Q: What does r²SCAN give for nickel monoaluminide [Pm-3m] (under uniaxial tension along [110], all other stress components relaxed)?
A: The strain perpendicular to both the pulling direction and [001] at 1% axial extension is 0.1 %, the strain perpendicular to both the pulling direction and [001] at 2.5% axial extension is 0.3 %, the strain perpendicular to both the pulling direction and [001] at 5% axial extension is 0.6 % and the strain perpendicular to both the pulling direction and [001] at 7.5% axial extension is 0.8 %.